Calculated properties

Formula & Space group & Method & Magnetic moment per atom [μB per atom] \\
\hline
Ti$_{4}$Cu$_{2}$In$_{5}$ & No. 10 & r2SCAN & 0.00 \\
Rb$_{4}$NpPu$_{3}$O$_{12}$ & No. 71 & r2SCAN & 0.00 \\